Experimentally, CdS (P63mc) has an electron affinity of 4.5 eV (n-type). With PBEsol, we obtain for the (11-20) surface of CdS (R3m) (4.1 Å film) an electron affinity χ of 3.81 eV.
With PBEsol, we obtain for a (100) thin film of K2CaBr4 (film thickness ~12 Å, plane indexed on the ordered lattice, Cl replacing the outermost Br atoms) an electron affinity χ of 1.66 eV.
With r2SCAN+rVV10, we obtain for a nanosheet of ordered W0.5Mo0.5S2 (Cmm2, orthorhombic) (4 monolayers) an electron affinity χ of 4.30 eV.
Calculations on the (11-20) surface plane of ordered Cd0.4Hg0.2Zn0.4Se (R3m, rhombohedral) (4.2 Å thick film) with HISS yield an electron affinity χ of 3.53 eV.
Calculations on the (001) surface plane of gadolinium disulfide (GdS2) (P2_1/c, monoclinic) (7.8 Å thick film) with HISS yield an electron affinity χ of 3.94 eV.
With PBEsol+D3, we obtain for a nanosheet of ordered GaTe0.375Se0.625 (Cm, monoclinic) (1 layer thick) (remark: doubtful) an electron affinity χ of 4.11 eV.
Calculations on the (001) surface plane of potassium gold(III) chloride (KAuCl4) (P2_1/c, monoclinic) (6.0 Å thick film) with r²SCAN yield an electron affinity χ of 5.13 eV.
With HLE16, we obtain for the (100) surface of CaHOF (Pmn21) (10.6 Å film) an electron affinity χ of 1.47 eV.
Calculations on a sheet of WSTe (Imm2) (2 layers) with HSE06+D3(BJ) yield an electron affinity χ of 3.63 eV.
Calculations on the (110) surface plane of ordered Ga0.4Al0.6N (I4/mmm, tetragonal) (8.2 Å thick film) with r2SCAN+rVV10 yield an electron affinity χ of 2.60 eV.
Calculations on a nanosheet of ZrSnS3Se (Cm, monoclinic) (2 monolayers) with LDA (remark: doubtful: the smearing may have much effect on the result) yield an electron affinity χ of 6.40 eV.
Calculations on the (010) surface plane of Cd2HgSeTe2 (Cmc2_1, orthorhombic) (11.7 Å thick film) with TM yield an electron affinity χ of 4.24 eV.